Calculated properties

compound & space group & theory & result \\
\hline
monoclinic Ba2Ta3O8 & #12 & DFT (r2SCAN) & density 7.729 g/cm³; mean distance to the nearest neighbour 2.117 Å; lattice constant a 12.55 Å; lattice constant b 6.519 Å; lattice constant c 5.259 Å; β of the conventional cell 109.2 ° \\
hexagonal TaVGe & #189 & DFT (PBEsol) & density 11.23 g/cm³; mean distance to the nearest neighbour 2.537 Å; lattice constant a 6.752 Å; lattice constant c 3.421 Å; mean distance from the V site to its 4 nearest neighbours 2.492 Å \\
orthorhombic Mn3Co4Al & #63 & DFT (r2SCAN) & density 7.789 g/cm³; mean distance to the nearest neighbour 2.447 Å; lattice constant a 5.676 Å; lattice constant b 11.34 Å; lattice constant c 5.665 Å \\
monoclinic BaTi2GaO6 & #8 & DFT (r2SCAN) & density 5.721 g/cm³; mean distance to the nearest neighbour 2.001 Å; lattice constant a 9.237 Å; lattice constant b 5.707 Å; lattice constant c 5.358 Å; β of the conventional cell 125.0 ° \\
monoclinic Sr5B3O9F & #8 & DFT (r2SCAN) & density 3.948 g/cm³; mean distance to the nearest neighbour 1.746 Å; lattice constant a 8.510 Å; lattice constant b 16.72 Å; lattice constant c 3.824 Å; β of the conventional cell 101.6 ° \\
trigonal BaAl2Mn2O8 & #147 & DFT (r2SCAN) & density 3.485 g/cm³; mean distance to the nearest neighbour 1.830 Å; lattice constant a 5.354 Å; lattice constant c 8.237 Å; mean distance from the Mn site to its 4 nearest neighbours 1.773 Å \\
hexagonal La2PtP2 & #194 & DFT (r2SCAN) & density 7.469 g/cm³; mean distance to the nearest neighbour 2.790 Å; lattice constant a 4.234 Å; lattice constant c 15.31 Å; mean distance from the P site to its first shell of neighbours 2.828 Å \\
orthorhombic ordered Ge0.5Sn0.5S0.5Se0.5 & #25 & r2SCAN+rVV10 & density 5.398 g/cm³; mean distance to the nearest neighbour 2.535 Å; lattice constant a 4.043 Å; lattice constant b 4.063 Å; lattice constant c 11.32 Å; mean distance from the Ge site to its 5 nearest neighbours 2.774 Å \\